- AuIn in P63/mmc: DFT (r2SCAN) enthalpy of formation -0.28 eV/atom; vs experimental value: AuIn (phase not stated): formation enthalpy -10.8 kcal/mol (298.15 K)
- Ta2AuAl3 in P63/mmc: DFT (r2SCAN) enthalpy of formation -0.43 eV/atom
- NaSb in P21/c: DFT (r2SCAN) enthalpy of formation -0.46 eV/atom; vs experimental value: formation enthalpy -66.2 kJ/mol
- BaLa2O4 in Fd-3m: hybrid DFT (HSE06) enthalpy of formation -3.25 eV/atom
- Y2Ir3Al in R-3m: DFT (r2SCAN) enthalpy of formation -0.98 eV/atom
- TiSiO4 in Cmmm: DFT (r2SCAN) enthalpy of formation -3.03 eV/atom
- TcAlSi in I4mm: r2SCAN+rVV10 enthalpy of formation -0.67 eV/atom
- Pd4Zn3 in R-3: DFT (r2SCAN) enthalpy of formation -0.53 eV/atom
- Pb7Ti3O20 in Cmmm: DFT (r2SCAN) enthalpy of formation -1.62 eV/atom
- Cu2MgSiTeS3 in Cm: DFT (r2SCAN) enthalpy of formation -0.69 eV/atom
- BaGeTeO6 in P312: DFT (r2SCAN) enthalpy of formation -1.98 eV/atom
- TbGa in Cmcm: DFT (r2SCAN) enthalpy of formation -0.76 eV/atom
- ZnAl2 in P-3m1: DFT (r2SCAN) enthalpy of formation 0.03 eV/atom
- Cu2ZnIn2S5 in Cm: DFT (r2SCAN) enthalpy of formation -0.70 eV/atom
- Be3As2 in P-3m1: r2SCANh enthalpy of formation -0.01 eV/atom
- CuNb2CS2 in P3m1: DFT (r2SCAN) enthalpy of formation -0.86 eV/atom
- Pt3Bi2S2 in I213: DFT (r2SCAN) enthalpy of formation -0.38 eV/atom
- BaZn2O3 in Immm: r2SCANh enthalpy of formation -2.05 eV/atom
- LaNiZn11 in C2/m: DFT (r2SCAN) enthalpy of formation -0.24 eV/atom
- Tc2CoSn3 in Cmmm: DFT (r2SCAN) enthalpy of formation 0.10 eV/atom
- MgB2O4 in C2/c: DFT (r2SCAN) enthalpy of formation -2.72 eV/atom
- CaGa2Te4 in Cccm: DFT (r2SCAN) enthalpy of formation -0.81 eV/atom
- Lu2UO6 in P321: DFT (r2SCAN) enthalpy of formation -3.63 eV/atom
- Sn8Te7Se in R3m: r2SCAN+rVV10 enthalpy of formation -0.30 eV/atom